DFT results

- free-standing h-BN monolayer with one B vacancy, the 3 atoms bordering it swapped for O, plus one Au adatom, as adsorbed, periodic sheet model with 71 atoms: r2SCAN+rVV10 highest filled level relative to the vacuum (on the atom's side) -5.32 eV, lowest empty level relative to the vacuum (on the atom's side) -3.89 eV
- N on O's site in amorphous In-Zn oxide (In:Zn = 2:1), at an O site originally bonded to Zn at 1.90 Å, In at 2.05 Å, In at 2.08 Å: HISS (remark: a learned potential made the glass; not checked against measurements, and a related check on crystals missed; a single hole may be bound too weakly; one site in one model) transition level below conduction band (+1/0) 0.79 eV, transition level above valence band (+1/0) 2.04 eV
- 180° wall between polar domains on the (21-30) plane of wurtzite InN, IDB* structure, kink-kink separation 2.5 cells, kink-mediated wall motion using the existing kinks, ε_biax = -4% (⊥ polar axis): r2SCAN+rVV10 (remark: not checked against measurements; one structure has almost no gap; small changes of the gap are unreliable) theoretical band gap (of a single domain, on the supercell's k-mesh) 0.0 eV, theoretical band gap (with the walls, on the supercell's k-mesh) 0.0 eV, valence band edge relative to a single domain's 0.00 eV, conduction band edge relative to a single domain's 0.01 eV
- LiRuIn2 [Fm-3m, no. 225]: PBEsol (remark: not checked against measurements) ballistic conductance per area (across the (001) plane) 0.776 ×10¹⁵ S/m², ballistic conductance per area (across the (110) plane) 0.762 ×10¹⁵ S/m², ballistic conductance per area (across the (111) plane) 0.751 ×10¹⁵ S/m², ballistic conductance per area (mean over all planes) 0.765 ×10¹⁵ S/m²
- H2O on a free-standing MoS2 monolayer, associative (non-dissociative) adsorption at 0.72 nm⁻²: rev-vdW-DF2//r2SCAN+rVV10 (remark: not checked against measurements) adsorption energy (negative if bound) -0.13 eV
- WSi2 [I4/mmm], free-standing 1.95 nm thick (001) film, 15 atomic layers, both faces Si-terminated and cut 1.29 Å above the next W layer: PBEsol + non-self-consistent spin-orbit coupling on rescaled r2SCAN geometries density of states at the Fermi level 0.252 states/(eV atom)
- pristine TiN(100), reaction butanal → C4H8O* (in which its C bonds to the surface's N), 1.16 nm² surface unit cell: r2SCAN+rVV10 Bader charge of the reacting N atom at the transition state -1.65 e, Bader charge of the reacting C atom at the transition state 0.94 e, Bader charge of the reacting O atom at the transition state -1.25 e, Bader charge of the reacting H atom at the transition state -0.07 e
- Co(C5H7O2)3 on hydroxylated α-Al2O3(0001) with 15.3 bridging OH per nm², associative (non-dissociative) adsorption at 0.73 nm⁻²: r2SCAN+rVV10 deformation energy of the surface 0.03 eV, deformation energy of the adsorbate 0.05 eV, interaction energy of the deformed adsorbate and surface -0.97 eV, nonlocal dispersion term of the adsorption energy -0.61 eV